DFT results

Crystal & Space group & Method & Shear modulus G [GPa] & Modulus of elasticity in tension [GPa] \\
\hline
La₃B₃N & No. 2 & DFT (r2SCAN) & 45 & 110 \\
Mg₃Sr₂Se₅ & No. 10 & r2SCAN+rVV10 & 20 & 51 \\
Ti₅ScN₃ & No. 12 & DFT-PBEsol & 112 & 278 \\
In₂Ni₂Mn & No. 164 & DFT (r2SCAN) & 53 & 137 \\
Ir₅MnRe₄ & No. 51 & DFT (r2SCAN) & 207 & 517 \\
NiPt2Sn6 & Immm & DFT (r2SCAN) & 30 & 83 \\
Ta₅Ge₂Si & No. 140 & DFT (r2SCAN) & 111 & 284 \\
U₂KS₂F₄ & No. 139 & DFT (r2SCAN) & 37 & 95 \\